Computed values

| formula | symmetry | case | functional | result | experiment |
|---|---|---|---|---|---|
| NaBa3O2 | P21/m | - | DFT-r2SCAN | magnetization M 0.00 μ_B/atom | - |
| Mn1 O6 Si2 Zn1 | P2_1/c | temperature: 300 | Boltzmann equation in the hybrid HSE06 | mean ratio of phonon linewidth to phonon frequency at 300 K from the Boltzmann equation with HSE06 force constants 3.41 %; coherence fraction κC/κL at 300 K (HSE06, BTE) 26.76 % | - |
| Ca3SnN3 | R-3 | - | DFT-r2SCAN | formation energy -0.81 eV per atom | - |
| ordered AgIn0.5Ga0.5O2 | C2/m | - | DFT-r2SCAN | density ρ 7.23 g/cm³; energy relative to competing phases 28 meV atom⁻¹; energy of cohesion 4.10 eV per atom | - |
| Ga2 S2 Te1 | Cc | - | r2SCAN+rVV10 | density ρ 4.54 g/cm³; energy relative to competing phases 63 meV atom⁻¹; energy of cohesion 3.55 eV per atom | - |
| Be1 Hg1 N4 Si2 | I-4 | - | r2SCAN with the gap of HSE06, with independent particles | film extinction coefficient at 193 nm 0.57; film n at 193 nm 2.45 | - |
| Mn3O4 | I41/amd | - | DFT-r2SCAN | formation energy -2.08 eV per atom | formation enthalpy -1387.8 kJ/mol (298 K) |
| P1 Po1 Y2 | R-3m | - | DFT-r2SCAN | density ρ 6.43 g/cm³; energy relative to competing phases -29 meV atom⁻¹; electronic density of states at the Fermi level N(EF) 0.41 per eV per atom | - |
| Mg1 P2 Sn1 | I-42d | - | r2SCAN+rVV10 | density ρ 3.44 g/cm³; energy relative to competing phases -3 meV atom⁻¹; energy of cohesion 3.50 eV per atom | - |
| Sb3 Sn1 | R-3m | - | r2SCAN+rVV10 | mean atomic volume 29.9 Å^3/atom | - |
| Ag3 As1 Se4 | Pmn2_1 | without spin polarization | r2SCAN+rVV10 | theoretical smallest valence-to-conduction band separation at the same k-point 0.38 eV | - |
| B2 YCd | Pm-3m | - | DFT-r2SCAN | theoretical electronic band gap 0.00 eV | - |